| formula | space group | system | theory | result |
|---|---|---|---|---|
| CsCuCl₃ | P1̄ | - | r2SCAN+rVV10 | density 2.64 g/cm³; cohesive energy 3.15 eV/atom |
| LaIr₂Ge₂ | C2/m | no spin | r2SCAN | density 10.75 g/cm³; cohesive energy 5.80 eV/atom; states at Fermi level 0.589 per eV per atom |
| Th₄Pa₃Tc₃ | P6₃mc | - | r2SCAN | density 12.47 g/cm³; energy above competing phases -4 meV/atom; cohesive energy 6.37 eV/atom; states at Fermi level 1.16 per eV per atom |
| LiNiAlSi | F4̄3m | - | PBE | density 4.15 g/cm³; energy above competing phases 62 meV/atom; cohesive energy 3.97 eV/atom; states at Fermi level 0.22 per eV per atom |
| Na₃LaBr₆ | P2₁/c | - | r2SCAN+rVV10 | density 4.01 g/cm³; energy above competing phases 51 meV/atom; cohesive energy 3.60 eV/atom |
| YFe4B4 | P42/n | - | PBE | density 6.41 g/cm³; energy above competing phases -51 meV/atom; cohesive energy 5.92 eV/atom; states at Fermi level 0.74 per eV per atom |
| LiSrAlP₂ | P2₁/c | - | PBE | density 2.87 g/cm³; energy above competing phases -66 meV/atom; cohesive energy 3.68 eV/atom |
| NaFeAs | P4/nmm | - | r2SCAN | density 4.51 g/cm³; energy above competing phases -63 meV/atom; cohesive energy 3.28 eV/atom |
| LaAuS₂ | P2₁/c | - | r2SCAN | density 6.10 g/cm³; cohesive energy 4.90 eV/atom |
| CdSnP₈ | P1 | - | r2SCAN | density 3.60 g/cm³; cohesive energy 3.16 eV/atom; states at Fermi level 0.052 per eV per atom |
| Gd₂Ru₆BC | Fm3̄m | - | r2SCAN | density 10.78 g/cm³; cohesive energy 6.18 eV/atom; states at Fermi level 0.68 per eV per atom |
| HfPdGe | P21/m | - | r2SCAN | density 11.80 g/cm³; energy above competing phases -124 meV/atom; cohesive energy 5.64 eV/atom; states at Fermi level 0.21 per eV per atom |
| MgMn₂Ni₃As₃ | Imm2 | - | r2SCAN | density 6.58 g/cm³; energy above competing phases 32 meV/atom; cohesive energy 3.84 eV/atom; states at Fermi level 0.39 per eV per atom |
| RbMgAs | P4/nmm | - | r2SCAN+rVV10 | density 3.63 g/cm³; energy above competing phases -118 meV/atom; cohesive energy 2.74 eV/atom |
| Mg2Hf5S8 | P2/m | - | r2SCAN | density 7.27 g/cm³; cohesive energy 5.55 eV/atom; states at Fermi level 0.216 per eV per atom |
| Rb5AuBi2 | C2/m | - | r2SCAN+rVV10 | density 4.82 g/cm³; energy above competing phases 13 meV/atom; cohesive energy 2.12 eV/atom |